{"formula": "hydroxylated wurtzite ZnO(0001) (5.6 bridging OH/nm²)", "case": "surface Zn atom (bonded to 4 O; 1.3 Å below the adsorbate-free surface's top heavy atom; one of 2 alike) beside the adsorbed product of the step O-SnMe3* + H2O → O-SnMe2(OH)* + CH4 (earlier: SnMe4 binds at O-H and loses Me as CH4), at a coverage of 0.92/nm²", "xc": "r²SCAN ΔSCF on r²SCAN+rVV10 geometries", "remark": "its lab check passed, but had no case like this; the slab has an unscreened polarization field; the slab's own field lowers the top's lines by roughly 0.2 eV against the substrate's; its calibration, in a metal, may not carry over; the product may have lower forms", "EB(Zn 2p3/2) (adsorbate-free surface E_vac = 0, calibrated to one experimental line) [eV]": 1024.48}